Calculated properties

SCAN predicts that Cs2SnBr4Cl2 (space group I4/mmm) (remark: doubtful: it includes the strain energy of another functional's geometry) has an energy relative to the composition-weighted average of Cs$_2$SnCl$_6$ and Cs$_2$SnBr$_6$ in their Fm$\bar{3}$m forms of 3.921 meV/atom.